r2SCAN gives WIn₂BiO₈ (space group Cmmm) a volume of 13.0 Å³/atom.

r2SCAN shifted to the HSE06 gap gives TiBi₂SrO₆ (space group R3) a refractive index at 589 nm (across c) of 2.47 and a refractive index at 589 nm (along c) of 2.32.

r2SCAN+U+rVV10 gives VTl₂IBr₅ (space group Imm2) a mean electron effective mass of 1.80 m_e.

r2SCAN+SOC gives CsZnCrSe3 (space group P21/m) a magnetic anisotropy constant of 0.029 MJ/m³, a magnetic anisotropy energy of 0.029 meV per magnetic atom and a spin magnetisation of 0.22 T.

r2SCAN predicts that Au₆Zr₂Mg (space group C2/m) has a states at the Fermi level per eV per atom of its element (Zr 4d) of 0.87 and a states at the Fermi level per eV per atom of its element (Au 5d) of 0.058.

HSE06 gives C24H20AsI (space group I-4) a theoretical band gap of 3.11 eV.

r2SCAN+rVV10 gives HgGeS (space group Pmmn) a shear modulus of 9.4 GPa, a Young's modulus of 25.0 GPa, a Poisson ratio of 0.34, a density of 7.11 g/cm³, a hydrostatic bulk modulus of 23.4 GPa and a universal anisotropy index of 14.

r2SCAN predicts that CoVHf (space group Amm2) has a log moment slope with log volume of 4.87 and a hydrostatic bulk modulus of 160 GPa.

r2SCAN gives Ti6Sn2S (space group P-62m) a permittivity at 633 nm (ε1) of -3.9 and a permittivity at 633 nm (ε2) of 21.

r2SCAN predicts that Ga₂Pt₅Sr (space group Immm) has a resistivity times mean free path along worst axis of 25.3 ×10⁻¹⁶ Ω m².

r2SCAN gives Pd5S2 (space group C2/c) a volume of 15.2 Å³/atom.

r2SCAN+rVV10 predicts that RhAg₂Br₆ (space group P3̄1m) has a net magnetic moment of 0.10 μB/atom.

r2SCAN predicts that Al4B6O15 (space group R3) has an electron density of states mass of 0.61 m_e, an effective density of conduction states at 300 K of 1.2e+19 per cm³, a distance to the next conduction band of 0.83 eV, a hole mass of 4.9 m_e, a hole density of states mass of 7.8 m_e and an effective density of valence states at 300 K of 5.4e+20 per cm³.

r2SCAN predicts that Cu₃O₂H₂F₄ (space group P2₁/c) has a bulk modulus of 66 GPa.

r2SCAN+U gives MnZnLa₂O₆ (space group R3̄) a quadrupole coupling size (Zn) of 2.61 MHz, a highest NQR line (Zn) of 0.784 MHz, a field gradient Vzz (Mn) of 0.39 ×10²¹ V/m², a field gradient's asymmetry (Mn) of 0.00, a quadrupole coupling size (Mn) of 3.08 MHz and a highest NQR line (Mn) of 0.924 MHz.

r2SCAN gives Ru₃Ta₂ (space group I4/mmm) an electrons per atom (filled shells, Ta 5d) of 3.7, a band centre from the Fermi level (filled shells, Ta 5d) of -3.56 eV, an electrons per atom (filled shells, Ru 4d) of 7.3 and a band centre from the Fermi level (filled shells, Ru 4d) of -3.09 eV.